HSE06+D3(BJ) run on monoclinic VSn2S2Se4 (space group No. 8), two-dimensional structure, number of layers: 1 finished: magnetic moment = 0.1 μB/atom